DFT results

* Ca2NpMoO6 (P21/c): r²SCAN+U E_VBM − E_VBM(opposite spin) 2.07 eV, onset of opposite-spin states above the bottom of the conduction band 0.58 eV
* monoclinic Ag4Pt (No. 12): r²SCAN average QTAIM charge of Pt -0.42 e, average QTAIM charge of Ag 0.11 e
* tetragonal Ti2Cu2La2Ra2O11 (No. 123): r²SCAN electron DOS mass mde 2.0 mₑ, electron effective density of states (Nc) at room temperature 6.9e+19 cm⁻³, separation between the lowest conduction band and the next one of the same spin 0.00 eV, hole effective mass 0.59 mₑ, hole DOS effective mass 2.6 mₑ, NV (300 K) 1e+20 cm⁻³
* rhombohedral Ag3K3As2 (No. 166): r²SCAN+rVV10 enthalpy of formation -0.42 eV per atom
* cubic UCs2Br6 (No. 225): r²SCAN+U Pugh's ratio B/G 2.03, longitudinal wave velocity 1.96 km s⁻¹, transverse sound velocity 1.07 km s⁻¹, average sound velocity 1.19 km s⁻¹, Debye temperature (ΘD) 104 K, minimal lattice thermal conductivity (k_min) 0.20 W/(m K)
* orthorhombic PdYSi (No. 59): r²SCAN elastic constant C11 221 GPa, elastic constant C12 60.2 GPa, elastic constant C13 104 GPa, elastic constant C22 176 GPa, elastic constant C23 76.6 GPa, elastic constant C33 197 GPa
* orthorhombic Ag8GeTe6 (No. 31): r²SCAN+rVV10 enthalpy of formation -0.07 eV per atom [experiment: Ag8GeTe6 (γ, F-43m): formation enthalpy = -0.153 eV/atom (298 K, EMF)]
* YAP (AlYO3): r²SCAN mh* (∥ a) 1.8 mₑ, effective hole mass parallel to b 2.1 mₑ, effective hole mass along the crystallographic c axis 3.8 mₑ
* triclinic InSe3 (No. 1): r²SCAN+rVV10 Pugh's ratio B/G 2.71, longitudinal wave velocity 2.39 km s⁻¹, transverse sound velocity 1.19 km s⁻¹, average sound velocity 1.33 km s⁻¹, Debye temperature (ΘD) 130 K, minimal lattice thermal conductivity (k_min) 0.29 W/(m K)
* anti-K2NiF4-type K4OBr2: r²SCAN+rVV10 enthalpy of formation -1.66 eV per atom
* tetragonal Sn2ZnEr (No. 129): r²SCAN Er-5d N(EF) per eV per Er atom 0.60, Zn-3d N(EF) per eV per Zn atom 0.010, Sn-5s N(EF) per eV per Sn atom 0.042, Sn-5p N(EF) per eV per Sn atom 0.34
* MgHfRhPd (F-43m): r²SCAN ħω_p 5.67 eV, RMS Fermi velocity 6.44 ×10⁵ m/s, product of resistivity and mean free path 10.1 ×10⁻¹⁶ Ω m²